Relaxed structures from a DFT study of these cases:
- a Si vacancy with added 2 H near the interface of HfO2 on Si(001)
- a Si vacancy near the interface of HfO2 on Si(001)

They can include metastable forms and reference structures, such as a clean host or a free molecule. Learned potentials proposed many of the starting structures, and made any amorphous part.

A periodic cell (H6Hf39O90Si103), relaxed in r2SCAN:
238
Lattice="10.8885 0 0 0 10.8885 0 -0.3885 -0.5417 31.6355" pbc="T T T"
O 1.274 9.327 0.16
O 1.144 4.133 0.276
Si 7.603 8.379 0.39
Si 0.124 10.478 0.397
Si 5.322 10.706 0.419
Si 2.37 3.072 0.539
Si 10.83 5.185 0.645
Si 7.394 3.171 0.746
Si 5.788 4.973 0.721
Si 2.345 8.208 0.691
Si 1.195 1.31 1.675
Si 9.283 9.481 1.693
Si 6.478 1.33 1.85
Si 9.257 4.026 1.92
Si 3.927 4.112 1.925
Si 6.649 6.793 1.897
Si 3.881 9.499 1.872
Si 1.091 6.739 1.976
Si 7.96 -0.029 3.114
Si 10.675 2.596 3.14
Si 2.501 0.009 3.175
Si 5.229 8.119 3.227
Si 10.574 8.148 3.202
Si 5.153 2.658 3.284
Si 2.534 5.434 3.279
Si 7.998 5.465 3.297
Si 9.299 1.3 4.54
Si 1.132 4.007 4.535
Si 1.1 9.52 4.52
Si 6.609 9.507 4.533
Si 3.805 1.318 4.633
Si 6.568 4.058 4.574
Si 3.858 6.8 4.625
Si 9.324 6.802 4.658
Si 5.233 -0.036 5.91
Si 10.635 -0.045 5.929
Si 7.94 2.68 5.904
Si 10.695 5.39 5.93
Si 2.46 8.164 5.916
Si 2.442 2.682 5.974
Si 5.207 5.406 5.958
Si 7.924 8.156 5.96
Si 1.063 1.325 7.324
Si 6.58 1.323 7.294
Si 3.836 4.039 7.315
Si 9.294 4.044 7.266
Si 1.141 6.768 7.3
Si 6.57 6.778 7.308
Si 3.846 9.513 7.254
Si 9.287 9.499 7.328
Si 2.481 -0.034 8.618
Si 7.948 5.398 8.637
Si 5.191 8.161 8.623
Si 7.922 -0.028 8.698
Si 5.212 2.673 8.666
Si 10.573 2.687 8.688
Si 2.486 5.407 8.676
Si 10.647 8.116 8.665
Si 3.822 1.301 10.006
Si 1.079 4.037 10.011
Si 6.59 4.05 10.01
Si 9.292 6.74 10.028
Si 3.863 6.808 9.983
Si 1.138 9.499 9.988
Si 6.542 9.486 10.036
Si 9.208 1.354 10.115
Si 10.697 0 11.347
Si 2.449 2.67 11.34
Si 5.257 5.472 11.303
Si 2.48 8.116 11.349
Si 5.132 -0.071 11.408
Si 10.633 5.374 11.417
Si 7.898 8.083 11.371
Si 7.773 2.692 11.54
Si 3.837 4.12 12.542
Si 9.32 9.484 12.589
Si 1.181 6.734 12.718
Si 1.171 1.306 12.793
Si 9.286 4.016 12.822
Si 6.59 6.711 12.813
Si 3.816 9.411 12.773
Si 6.287 1.305 12.905
H 4.772 3.234 13.279
Si 7.932 -0.002 13.848
Si 10.691 8.162 13.965
Si 2.632 5.396 14.085
Si 5.199 8.062 14.148
Si 2.576 -0.035 14.17
Si -0.151 2.7 14.167
Si 8.006 5.397 14.233
H 5.689 3.528 14.879
Si 6.729 9.482 15.194
Si 4.229 1.246 15.293
Si 9.224 1.283 15.297
Si 9.531 6.739 15.409
Si 1.157 9.417 15.422
Si 1.357 4.021 15.488
Si 3.93 6.684 15.638
Si 6.711 4.135 15.777
Si 8.171 8.266 16.482
Si 10.35 10.58 16.542
Si 2.006 7.6 16.646
Si 5.6 -0.065 16.725
Si 3.066 2.878 16.743
Si 0.402 5.812 16.694
Si 7.71 2.261 16.818
Si 5.164 5.216 17.175
O 9.222 9.453 17.206
O 6.649 1.082 17.334
O 7.051 7.579 17.4
O 4.082 3.958 17.548
O 10.616 0.422 17.996
O 2.415 2.103 18.036
H 8.457 2.752 18.001
O 5.035 9.873 17.962
H 2.185 8.014 18.056
O 0.019 5.411 18.21
O 5.668 5.792 18.622
Hf 6.005 8.005 19.068
Hf 9.283 10.234 19.293
Hf 1.071 1.41 19.384
O 7.757 9.001 19.422
O 1.718 10.301 19.52
O 3.93 7.912 19.594
O -0.236 2.854 19.75
Hf 3.719 10.023 19.684
O 8.143 0.902 19.873
O 4.417 1.075 19.938
O 8.62 6.161 19.852
O 6.058 3.048 20.027
Hf 10.164 4.866 19.957
Hf 4.048 3.184 20.246
O 10.165 8.75 20.295
O 2.562 4.569 20.458
Hf 6.888 4.967 20.48
O 5.522 9.716 20.625
O 10.553 0.395 20.748
O 8.571 3.782 20.659
Hf 6.32 0.85 20.784
O 6.566 7.145 20.78
O 2.164 2.001 21.002
O 4.878 5.066 21.111
Hf 3.376 6.625 21.139
Hf 8.438 7.866 21.173
Hf 9.269 2.011 21.363
O 0.409 5.297 21.522
Hf 0.904 9.601 21.462
O 1.567 7.663 21.581
O 2.99 10.09 21.618
O 7.645 9.938 21.894
O 7.364 1.937 22.178
O 4.123 2.873 22.259
Hf 1.708 3.819 22.251
O 4.452 7.674 22.342
O 9.188 6.36 22.414
O -0.169 2.837 22.535
O 6.966 4.94 22.519
O 5.291 0.462 22.652
Hf 3.248 0.87 22.737
O 10.217 8.754 22.838
Hf 5.738 9.11 22.764
O 3.068 5.431 22.934
Hf 0.208 6.782 22.994
Hf 5.069 4.541 23.247
O 7.471 7.987 23.248
O 1.119 -0.23 23.25
O 9.285 0.781 23.385
O 2.085 2.275 23.65
Hf 8.663 9.778 23.719
Hf 7.889 6.032 24.023
Hf 0.259 1.497 24.077
Hf 6.818 1.501 24.087
O 0.894 5.055 24.054
O 1.676 7.74 24.346
O 6.063 3.27 24.424
O 3.341 -0.246 24.483
O 5.774 6.014 24.515
O 6.716 10.369 24.454
O 9.974 6.676 24.837
O 5.008 8.602 24.756
Hf 2.65 5.997 24.949
O 3.712 4.249 25.098
O 8.586 4.44 25.215
Hf 1.695 9.589 25.265
O 0.296 2.876 25.534
O 5.146 1.356 25.578
O 8.908 9.63 25.706
O 0.765 0.416 25.787
O 8.034 1.522 25.757
Hf 10.555 4.817 25.765
O 7.69 7.063 25.849
Hf 4.822 10.291 25.891
Hf 5.711 7.268 26.104
Hf 4.407 2.999 26.425
O 1.448 5.67 26.55
O 3.694 6.845 26.486
Hf 9.452 7.784 26.573
O 0.389 8.724 26.732
Hf 7.823 3.298 26.83
O 3.088 9.504 26.78
O 5.963 4.196 26.908
O 6.26 9.207 27.057
Hf 8.042 -0.131 27.307
O 2.536 2.704 27.349
O 9.801 3.39 27.348
Hf 0.506 1.838 27.356
O 9.928 6.002 27.51
O 4.528 0.337 27.933
O 9.85 0.507 27.86
O 7.117 1.702 28.005
Hf 2.374 6.685 28.123
O 6.151 6.737 28.116
O 8.933 8.91 28.215
O 1.461 0.235 28.551
O 7.856 4.326 28.738
O 3.707 5.295 28.672
Hf -0.042 9.734 28.698
O 4.76 2.955 28.781
Hf 3.149 9.949 28.805
Hf 5.89 4.895 28.888
Hf 10.115 4.634 29.015
O 1.666 8.481 29.007
O 0.554 2.989 29.086
O 6.962 -0.441 29.2
Hf 2.529 3.635 29.161
O 1.232 5.382 29.186
O 4.386 8.433 29.222
Hf 6.37 8.486 29.18
Hf 5.67 1.171 29.279
O 7.471 7.356 30.502
O 10.204 10.262 30.512
O 4.414 -0.039 30.627
O 2.765 2.443 30.752
O 5.356 4.868 30.8
H 7.215 2.286 30.899
O 9.762 5.129 30.903
H 2.612 6.982 31.176
O 6.056 9.017 31.581

A periodic cell (H6Hf39O90Si103), relaxed in r2SCAN:
238
Lattice="10.8885 0 0 0 10.8885 0 -0.3885 -0.5417 31.6355" pbc="T T T"
O 1.332 9.34 0.152
O 1.198 4.138 0.266
Si 7.642 8.372 0.375
Si 0.163 10.471 0.395
Si 5.362 10.702 0.421
Si 2.411 3.062 0.53
Si 10.875 5.179 0.645
Si 7.452 3.172 0.721
Si 5.834 4.964 0.715
Si 2.397 8.21 0.674
Si 1.24 1.304 1.667
Si 9.329 9.468 1.683
Si 6.54 1.33 1.827
Si 9.309 4.015 1.915
Si 3.981 4.093 1.914
Si 6.701 6.785 1.886
Si 3.932 9.49 1.868
Si 1.148 6.737 1.957
Si 8.015 -0.026 3.094
Si 10.731 2.592 3.133
Si 2.555 0.006 3.164
Si 5.287 8.115 3.216
Si 10.633 8.142 3.187
Si 5.224 2.649 3.271
Si 2.595 5.43 3.255
Si 8.057 5.462 3.284
Si 9.355 1.294 4.525
Si 1.2 4.005 4.513
Si 1.159 9.512 4.506
Si 6.669 9.512 4.511
Si 3.879 1.307 4.614
Si 6.634 4.054 4.562
Si 3.918 6.791 4.607
Si 9.39 6.796 4.641
Si 5.293 -0.052 5.906
Si 10.695 -0.048 5.906
Si 2.528 2.684 5.941
Si 8.012 2.682 5.895
Si 5.276 5.409 5.94
Si 10.772 5.391 5.909
Si 2.522 8.152 5.9
Si 7.993 8.167 5.925
Si 9.386 4.047 7.247
Si 1.154 1.318 7.268
Si 6.645 1.322 7.272
Si 3.906 4.045 7.297
Si 1.209 6.764 7.296
Si 6.641 6.799 7.268
Si 3.907 9.483 7.251
Si 9.354 9.496 7.306
Si 2.526 -0.057 8.585
Si 5.28 2.678 8.641
Si 10.716 2.693 8.64
Si 8.043 5.445 8.576
Si 5.259 8.131 8.63
Si 7.991 -0.031 8.666
Si 2.563 5.408 8.677
Si 10.715 8.12 8.655
Si 3.861 1.284 9.945
Si 6.694 4.099 9.913
Si 9.358 1.348 10.008
Si 1.191 4.032 10.029
Si 3.941 6.768 10.024
Si 9.366 6.757 10.026
Si 1.201 9.486 9.996
Si 6.598 9.492 10.012
Si 10.742 -0.007 11.347
Si 7.992 2.757 11.325
Si 5.34 5.378 11.337
Si 5.207 -0.018 11.355
Si 2.571 2.639 11.369
Si 10.731 5.389 11.405
Si 2.572 8.132 11.366
Si 7.943 8.099 11.361
Si 6.331 1.662 12.554
Si 4.192 3.792 12.622
Si 9.277 9.562 12.605
Si 1.305 6.695 12.721
Si 1.2 1.316 12.793
Si 9.359 4.047 12.792
Si 6.629 6.719 12.794
Si 3.883 9.485 12.782
Si 7.794 0.213 13.79
Si 10.686 8.142 13.936
Si 2.826 5.225 14.067
Si 5.223 8.077 14.126
Si 2.512 -0.071 14.2
Si -0.128 2.714 14.171
Si 8.023 5.392 14.208
H 4.817 1.8 14.72
H 5.655 3.583 14.824
Si 6.664 9.609 15.142
Si 9.196 1.325 15.29
Si 9.485 6.779 15.401
Si 1.095 9.394 15.419
Si 1.352 4.067 15.501
Si 3.947 6.684 15.606
Si 3.875 1.169 15.689
Si 6.688 4.147 15.738
Si 8.109 8.35 16.422
Si 10.307 10.6 16.54
Si 2.003 7.593 16.615
Si 0.355 5.851 16.69
Si 5.536 -0.072 16.8
Si 7.665 2.279 16.815
Si 2.939 2.974 16.924
Si 5.179 5.258 17.158
O 9.164 9.492 17.198
O 6.596 1.101 17.325
O 6.975 7.665 17.324
O 4.079 4.03 17.562
O 10.594 0.433 17.998
H 8.368 2.788 18.017
H 2.245 8.005 18.017
O 5.046 9.831 18.028
O -0.01 5.389 18.197
O 2.387 2.366 18.342
O 5.711 5.814 18.605
Hf 5.983 7.999 19.057
Hf 9.234 10.233 19.301
O 7.727 8.981 19.417
Hf 1 1.399 19.462
O 1.676 10.297 19.538
O 3.905 7.888 19.605
Hf 3.675 9.987 19.733
O 10.575 2.837 19.781
O 8.58 6.156 19.846
O 8.082 0.894 19.883
O 4.339 1.052 19.94
O 5.975 3.025 20.037
Hf 10.115 4.861 19.954
Hf 3.944 3.163 20.213
O 10.127 8.749 20.292
O 2.487 4.558 20.492
Hf 6.833 4.966 20.475
O 8.51 3.781 20.659
O 5.489 9.721 20.655
O 10.488 0.381 20.778
Hf 6.25 0.885 20.786
O 6.531 7.145 20.792
O 2.082 1.962 21.077
O 4.818 5.062 21.081
Hf 3.336 6.612 21.151
Hf 8.4 7.863 21.186
Hf 9.21 2.013 21.382
O 0.343 5.278 21.535
Hf 0.853 9.58 21.482
O 1.517 7.646 21.585
O 2.942 10.07 21.65
O 7.633 9.902 21.894
O 7.31 1.944 22.186
O 4.048 2.875 22.248
Hf 1.659 3.809 22.286
O 9.136 6.346 22.421
O 4.411 7.666 22.351
O 6.907 4.932 22.515
O -0.224 2.826 22.561
O 5.246 0.471 22.66
Hf 3.202 0.871 22.756
O 10.174 8.733 22.836
Hf 5.708 9.101 22.762
O 3.028 5.431 22.943
Hf 0.159 6.763 23.001
Hf 5.014 4.528 23.236
O 1.061 -0.251 23.274
O 7.429 7.972 23.268
O 9.222 0.778 23.403
O 2.039 2.261 23.688
Hf 8.625 9.764 23.728
Hf 7.841 6.014 24.028
Hf 0.208 1.482 24.096
Hf 6.788 1.491 24.099
O 0.859 5.043 24.061
O 1.633 7.734 24.349
O 5.988 3.248 24.417
O 6.684 10.359 24.441
O 3.3 -0.246 24.502
O 5.73 6 24.519
O 9.936 6.663 24.843
O 4.971 8.597 24.762
Hf 2.617 5.998 24.955
O 3.668 4.246 25.098
O 8.55 4.422 25.219
Hf 1.659 9.581 25.273
O 0.254 2.865 25.547
O 5.133 1.337 25.599
O 8.874 9.62 25.714
O 0.727 0.404 25.803
O 8.001 1.516 25.77
Hf 10.519 4.807 25.773
O 7.655 7.043 25.856
Hf 4.786 10.278 25.903
Hf 5.678 7.26 26.104
Hf 4.39 2.998 26.412
O 3.663 6.838 26.492
O 1.414 5.663 26.552
Hf 9.413 7.774 26.58
O 0.355 8.709 26.74
O 3.058 9.492 26.794
Hf 7.803 3.291 26.852
O 5.946 4.194 26.899
O 6.235 9.204 27.057
Hf 8.015 -0.131 27.317
O 2.514 2.698 27.346
Hf 0.485 1.83 27.367
O 9.779 3.385 27.363
O 9.899 5.995 27.516
O 4.5 0.328 27.945
O 9.824 0.501 27.872
O 7.099 1.704 28.022
Hf 2.341 6.675 28.125
O 6.121 6.737 28.117
O 8.901 8.902 28.223
O 1.44 0.225 28.557
O 7.832 4.328 28.747
O 3.682 5.293 28.68
Hf -0.064 9.725 28.693
O 4.739 2.956 28.767
Hf 3.129 9.935 28.816
Hf 5.864 4.894 28.883
Hf 10.097 4.629 29.024
O 1.647 8.468 29.008
O 0.538 2.98 29.097
O 6.941 -0.439 29.198
Hf 2.514 3.625 29.157
O 1.207 5.374 29.187
O 4.383 8.442 29.244
Hf 6.367 8.483 29.181
Hf 5.64 1.17 29.283
O 7.493 7.35 30.484
O 10.21 10.243 30.518
O 4.426 -0.038 30.645
O 2.787 2.421 30.734
O 5.362 4.865 30.798
H 7.276 2.295 30.877
O 9.774 5.119 30.918
H 2.663 6.991 31.155
O 6.091 9.011 31.573

A periodic cell (H6Hf39O90Si103, charge +1, net moment 1 μB), relaxed in r2SCAN:
238
Lattice="10.8885 0 0 0 10.8885 0 -0.3885 -0.5417 31.6355" pbc="T T T"
O 1.315 9.344 0.158
O 1.176 4.14 0.274
Si 7.63 8.38 0.377
Si 0.149 10.478 0.393
Si 5.352 10.71 0.418
Si 2.395 3.07 0.528
Si 10.857 5.187 0.642
Si 7.436 3.178 0.723
Si 5.818 4.971 0.714
Si 2.382 8.215 0.672
Si 1.225 1.312 1.664
Si 9.315 9.476 1.683
Si 6.524 1.337 1.829
Si 9.29 4.024 1.913
Si 3.962 4.104 1.913
Si 6.684 6.792 1.885
Si 3.917 9.498 1.863
Si 1.131 6.744 1.955
Si 8 -0.021 3.092
Si 10.714 2.599 3.127
Si 2.538 0.012 3.157
Si 5.268 8.121 3.211
Si 10.615 8.149 3.182
Si 5.202 2.656 3.264
Si 2.574 5.439 3.255
Si 8.037 5.467 3.281
Si 9.339 1.301 4.519
Si 1.177 4.013 4.51
Si 1.142 9.52 4.497
Si 6.651 9.515 4.506
Si 3.858 1.314 4.607
Si 6.609 4.061 4.552
Si 3.897 6.802 4.603
Si 9.37 6.802 4.634
Si 5.274 -0.044 5.895
Si 10.681 -0.042 5.899
Si 2.507 2.693 5.933
Si 7.985 2.685 5.879
Si 5.252 5.413 5.931
Si 10.745 5.399 5.906
Si 2.499 8.164 5.895
Si 7.973 8.169 5.921
Si 9.344 4.053 7.231
Si 3.887 9.499 7.24
Si 1.139 1.323 7.262
Si 6.624 1.326 7.262
Si 3.882 4.054 7.29
Si 1.186 6.774 7.285
Si 6.622 6.795 7.261
Si 9.339 9.498 7.293
Si 2.519 -0.037 8.59
Si 5.26 2.682 8.629
Si 10.679 2.705 8.608
Si 8.007 5.436 8.584
Si 5.228 8.133 8.605
Si 10.694 8.127 8.65
Si 7.971 -0.03 8.653
Si 2.537 5.419 8.664
Si 6.64 4.094 9.927
Si 3.849 1.323 9.955
Si 9.357 1.329 9.989
Si 1.134 4.046 9.988
Si 3.917 6.785 10.005
Si 9.341 6.755 10.012
Si 1.192 9.494 9.98
Si 6.6 9.466 9.984
Si 5.151 -0.071 11.329
Si 10.741 -0.01 11.347
Si 2.48 2.664 11.326
Si 8.026 2.808 11.314
Si 5.304 5.417 11.332
Si 10.707 5.405 11.395
Si 2.548 8.141 11.355
Si 7.923 8.081 11.363
Si 6.738 1.231 12.37
Si 3.906 4.019 12.578
Si 9.354 9.467 12.584
Si 1.259 6.732 12.716
Si 1.19 1.321 12.789
Si 9.371 4.062 12.814
Si 6.615 6.709 12.808
Si 3.868 9.458 12.793
H 4.782 3.013 13.278
Si 7.975 0.037 13.863
Si 10.702 8.12 13.967
Si 2.691 5.358 14.099
Si 5.217 8.068 14.138
Si 2.539 -0.041 14.186
Si -0.119 2.719 14.175
Si 8 5.373 14.224
H 5.685 3.397 14.903
Si 6.671 9.565 15.172
Si 9.246 1.325 15.318
Si 9.479 6.757 15.417
Si 1.123 9.404 15.424
Si 1.33 4.076 15.518
Si 3.938 6.706 15.634
Si 3.862 1.163 15.704
Si 6.689 4.1 15.756
Si 8.121 8.326 16.457
Si 10.337 10.591 16.565
Si 0.35 5.853 16.723
Si 1.999 7.607 16.651
Si 5.561 -0.051 16.79
Si 7.706 2.274 16.846
Si 2.934 2.976 16.911
Si 5.173 5.246 17.16
O 9.186 9.48 17.195
O 6.631 1.098 17.331
O 6.984 7.633 17.343
O 4.064 4.034 17.538
O 10.604 0.426 18.014
H 8.45 2.748 18.033
O 5.051 9.848 18.001
H 2.211 8.033 18.052
O -0.008 5.401 18.225
O 2.375 2.36 18.313
O 5.699 5.803 18.599
Hf 5.984 8.001 19.074
Hf 9.242 10.235 19.319
O 7.736 8.982 19.41
Hf 1.012 1.408 19.478
O 1.683 10.301 19.539
O 3.909 7.893 19.598
Hf 3.681 9.997 19.73
O 10.58 2.841 19.785
O 8.579 6.151 19.847
O 8.092 0.899 19.887
O 4.354 1.057 19.933
O 5.99 3.029 20.031
Hf 10.116 4.861 19.985
Hf 3.963 3.166 20.245
O 10.134 8.747 20.3
O 2.499 4.557 20.498
Hf 6.842 4.96 20.488
O 5.5 9.716 20.64
O 8.518 3.779 20.682
O 10.497 0.382 20.785
Hf 6.26 0.876 20.792
O 6.535 7.142 20.792
O 2.101 1.968 21.081
O 4.829 5.059 21.092
Hf 3.341 6.615 21.157
Hf 8.407 7.863 21.191
Hf 9.216 2.007 21.4
O 0.359 5.284 21.547
Hf 0.865 9.581 21.488
O 1.529 7.649 21.589
O 2.955 10.072 21.645
O 7.641 9.905 21.887
O 7.311 1.94 22.193
O 4.07 2.868 22.265
Hf 1.668 3.816 22.299
O 4.42 7.671 22.348
O 9.147 6.349 22.418
O 6.917 4.933 22.524
O -0.213 2.83 22.564
O 5.25 0.457 22.657
Hf 3.206 0.863 22.769
O 10.186 8.739 22.843
Hf 5.714 9.103 22.768
O 3.039 5.435 22.948
Hf 0.169 6.77 23.01
O 1.079 -0.241 23.27
Hf 5.025 4.533 23.252
O 7.44 7.976 23.264
O 9.236 0.781 23.397
O 2.048 2.265 23.693
Hf 8.633 9.77 23.731
Hf 7.851 6.019 24.032
Hf 0.218 1.486 24.101
Hf 6.788 1.494 24.107
O 0.868 5.046 24.067
O 6.003 3.257 24.435
O 1.639 7.737 24.354
O 6.694 10.36 24.442
O 3.304 -0.251 24.508
O 5.74 6.006 24.521
O 9.941 6.666 24.845
O 4.98 8.6 24.762
Hf 2.623 6.001 24.962
O 3.676 4.25 25.102
O 8.557 4.428 25.22
Hf 1.662 9.58 25.283
O 5.13 1.338 25.591
O 0.261 2.868 25.551
O 8.885 9.625 25.715
O 0.731 0.405 25.805
O 8.009 1.52 25.768
Hf 10.525 4.81 25.777
O 7.661 7.05 25.857
Hf 4.79 10.279 25.907
Hf 5.683 7.263 26.107
Hf 4.394 2.999 26.415
O 3.668 6.844 26.496
O 1.418 5.667 26.557
Hf 9.417 7.777 26.584
O 0.362 8.709 26.75
Hf 7.804 3.298 26.849
O 3.062 9.492 26.799
O 5.945 4.201 26.905
O 6.241 9.207 27.058
Hf 8.021 -0.126 27.316
O 2.518 2.703 27.347
Hf 0.488 1.834 27.371
O 9.78 3.388 27.364
O 9.902 5.997 27.517
O 4.501 0.334 27.943
O 9.828 0.505 27.874
O 7.097 1.708 28.014
Hf 2.341 6.682 28.128
O 6.127 6.742 28.118
O 8.903 8.906 28.225
O 1.441 0.23 28.561
O 7.833 4.33 28.748
O 3.683 5.302 28.683
Hf -0.061 9.729 28.696
O 4.74 2.961 28.773
Hf 3.13 9.941 28.819
Hf 5.867 4.9 28.884
Hf 10.097 4.633 29.024
O 1.651 8.475 29.019
O 0.54 2.987 29.098
O 6.944 -0.432 29.2
Hf 2.517 3.633 29.155
O 1.208 5.38 29.193
Hf 6.372 8.49 29.177
Hf 5.643 1.175 29.279
O 4.391 8.453 29.25
O 7.487 7.356 30.491
O 10.199 10.252 30.518
O 4.421 -0.026 30.647
O 2.779 2.433 30.74
O 5.352 4.872 30.8
H 7.266 2.299 30.881
O 9.76 5.128 30.917
H 2.649 6.993 31.157
O 6.085 9.021 31.585

A periodic cell (H6Hf39O90Si103, charge +2), relaxed in r2SCAN:
238
Lattice="10.8885 0 0 0 10.8885 0 -0.3885 -0.5417 31.6355" pbc="T T T"
O 1.326 9.339 0.165
O 1.185 4.134 0.286
Si 7.641 8.376 0.375
Si 0.159 10.47 0.394
Si 5.365 10.708 0.417
Si 2.405 3.065 0.527
Si 10.864 5.18 0.643
Si 7.45 3.168 0.723
Si 5.831 4.961 0.715
Si 2.395 8.207 0.668
Si 1.236 1.304 1.667
Si 9.327 9.467 1.687
Si 6.538 1.329 1.831
Si 9.3 4.014 1.916
Si 3.976 4.092 1.92
Si 6.696 6.785 1.885
Si 3.93 9.49 1.859
Si 1.142 6.737 1.953
Si 8.011 -0.03 3.093
Si 10.724 2.59 3.127
Si 2.552 0.003 3.155
Si 5.279 8.114 3.209
Si 10.627 8.14 3.183
Si 5.216 2.643 3.268
Si 2.581 5.429 3.254
Si 8.047 5.46 3.28
Si 9.353 1.287 4.52
Si 1.188 4 4.508
Si 1.158 9.508 4.496
Si 6.665 9.503 4.505
Si 3.872 1.298 4.609
Si 6.628 4.045 4.553
Si 3.912 6.789 4.598
Si 9.383 6.791 4.634
Si 5.291 -0.058 5.897
Si 10.693 -0.055 5.899
Si 2.518 2.679 5.928
Si 8.003 2.671 5.885
Si 5.264 5.396 5.923
Si 10.755 5.383 5.906
Si 2.516 8.152 5.895
Si 7.986 8.157 5.922
Si 9.369 4.035 7.241
Si 6.637 6.767 7.248
Si 3.907 9.479 7.244
Si 1.157 1.309 7.256
Si 6.64 1.312 7.262
Si 3.897 4.035 7.28
Si 1.198 6.76 7.279
Si 9.352 9.487 7.292
Si 2.537 -0.047 8.585
Si 5.269 2.673 8.626
Si 10.703 2.674 8.621
Si 8.015 5.414 8.585
Si 5.261 8.104 8.598
Si 10.707 8.113 8.645
Si 7.985 -0.039 8.652
Si 2.552 5.398 8.659
Si 6.659 4.062 9.932
Si 3.883 1.295 9.954
Si 9.351 1.339 9.994
Si 1.158 4.043 9.998
Si 9.35 6.738 10
Si 3.916 6.769 9.996
Si 6.605 9.447 9.966
Si 1.203 9.49 9.964
Si 5.206 -0.098 11.306
Si 10.744 -0.019 11.318
Si 8.004 2.75 11.33
Si 2.551 8.132 11.344
Si 7.942 8.076 11.343
Si 2.521 2.621 11.359
Si 5.35 5.406 11.35
Si 10.702 5.385 11.397
Si 6.586 1.329 12.511
Si 3.764 4.192 12.514
Si 9.36 9.472 12.568
Si 1.238 6.744 12.692
Si 1.153 1.321 12.785
Si 9.337 4.056 12.795
Si 6.629 6.741 12.812
Si 3.886 9.454 12.752
H 5.697 2.031 13.505
Si 7.988 0.023 13.809
Si 10.702 8.14 13.956
Si 2.521 -0.048 14.136
Si 2.655 5.41 14.14
Si 5.207 8.092 14.142
Si -0.161 2.726 14.168
Si 8.001 5.398 14.216
H 5.568 3.595 14.803
Si 6.649 9.615 15.148
Si 9.192 1.336 15.304
Si 9.458 6.803 15.41
Si 1.103 9.43 15.434
Si 1.264 4.11 15.501
Si 3.747 1.117 15.725
Si 6.62 4.164 15.706
Si 3.92 6.759 15.65
Si 8.083 8.366 16.466
Si 10.304 -0.257 16.564
Si 0.317 5.895 16.733
Si 1.976 7.646 16.671
Si 5.514 -0.048 16.791
Si 7.62 2.311 16.785
Si 2.891 3.039 16.877
Si 5.15 5.285 17.161
O 9.164 9.505 17.186
O 6.541 1.147 17.288
O 6.962 7.64 17.338
O 4.032 4.064 17.493
O 10.59 0.44 18.015
H 8.341 2.823 17.974
O 5.031 9.845 17.991
H 2.196 8.062 18.072
O 2.341 2.304 18.213
O -0.017 5.421 18.228
O 5.67 5.818 18.605
Hf 5.977 8.003 19.094
Hf 9.242 10.243 19.324
O 7.738 8.983 19.402
Hf 1.013 1.417 19.48
O 1.678 10.308 19.536
O 3.901 7.899 19.601
Hf 3.673 10.003 19.742
O 10.587 2.854 19.776
O 8.574 6.153 19.843
O 8.091 0.91 19.872
O 4.372 1.058 19.927
O 6.007 3.045 20.026
Hf 10.114 4.869 19.995
Hf 3.997 3.168 20.299
O 10.136 8.751 20.299
O 2.518 4.551 20.496
Hf 6.85 4.96 20.506
O 5.503 9.705 20.631
O 8.528 3.786 20.7
O 10.499 0.392 20.78
Hf 6.272 0.849 20.8
O 6.537 7.144 20.801
O 2.121 1.978 21.068
O 4.839 5.059 21.118
Hf 3.341 6.615 21.166
Hf 8.412 7.869 21.193
Hf 9.216 2.009 21.406
O 0.372 5.293 21.544
Hf 0.863 9.585 21.491
O 1.533 7.656 21.592
O 2.954 10.074 21.645
O 7.642 9.919 21.879
O 7.308 1.933 22.193
O 4.101 2.854 22.293
Hf 1.665 3.822 22.3
O 9.154 6.353 22.411
O 4.418 7.675 22.352
O 6.929 4.93 22.537
O -0.21 2.835 22.559
O 5.249 0.436 22.659
Hf 3.205 0.855 22.787
O 10.189 8.747 22.841
Hf 5.716 9.1 22.78
O 3.042 5.432 22.952
Hf 0.173 6.777 23.014
O 1.086 -0.23 23.265
Hf 5.037 4.537 23.275
O 7.451 7.986 23.26
O 9.244 0.786 23.39
O 2.049 2.272 23.686
Hf 8.636 9.777 23.734
Hf 7.862 6.027 24.037
Hf 0.22 1.491 24.104
Hf 6.787 1.498 24.113
O 0.868 5.05 24.066
O 1.641 7.74 24.357
O 6.705 10.363 24.447
O 3.303 -0.254 24.516
O 6.025 3.268 24.459
O 5.748 6.018 24.523
O 9.943 6.673 24.844
O 4.986 8.606 24.765
Hf 2.626 6.004 24.967
O 3.686 4.254 25.107
O 8.564 4.436 25.22
Hf 1.663 9.579 25.296
O 5.124 1.341 25.581
O 0.268 2.872 25.552
O 8.901 9.631 25.714
O 0.731 0.406 25.805
O 8.017 1.524 25.763
Hf 10.53 4.812 25.779
O 7.665 7.059 25.858
Hf 4.793 10.283 25.915
Hf 5.687 7.268 26.115
Hf 4.399 3.002 26.424
O 3.67 6.848 26.498
O 1.421 5.668 26.558
Hf 9.42 7.779 26.588
Hf 7.804 3.304 26.842
O 0.369 8.707 26.761
O 3.067 9.492 26.805
O 5.947 4.212 26.91
O 6.247 9.213 27.059
Hf 8.028 -0.119 27.314
O 2.521 2.709 27.349
Hf 0.492 1.837 27.374
O 9.781 3.389 27.363
O 9.904 5.999 27.517
O 4.504 0.34 27.943
O 9.832 0.507 27.878
O 7.094 1.712 28.003
Hf 2.34 6.684 28.131
O 6.133 6.747 28.121
O 8.904 8.909 28.225
O 1.445 0.232 28.563
O 7.837 4.332 28.748
O 3.685 5.309 28.689
Hf -0.055 9.732 28.697
O 4.743 2.967 28.772
Hf 3.137 9.943 28.825
Hf 5.872 4.906 28.886
Hf 10.095 4.632 29.023
O 1.661 8.478 29.027
O 0.543 2.99 29.101
O 6.952 -0.423 29.201
Hf 2.52 3.639 29.156
O 1.208 5.382 29.194
Hf 6.389 8.497 29.176
Hf 5.648 1.18 29.276
O 4.409 8.467 29.259
O 7.5 7.353 30.491
O 10.205 10.246 30.524
O 4.433 -0.02 30.654
O 2.788 2.434 30.74
O 5.356 4.864 30.805
H 7.284 2.288 30.884
O 9.763 5.119 30.922
H 2.66 6.984 31.153
O 6.101 9.021 31.59
